Calculated properties

Q: What does r2SCAN+rVV10 give for Sr2MnGeSe5 in No. 36?
A: The partial DOS of Sr 4d states at E_F per eV and Sr atom is 0.020, the partial DOS of Mn 3d states at E_F per eV and Mn atom is 0.13, the partial DOS of Ge 4s states at E_F per eV and Ge atom is 0.072, the partial DOS of Ge 4p states at E_F per eV and Ge atom is 0.056 and the partial DOS of Se 4p states at E_F per eV and Se atom is 0.11.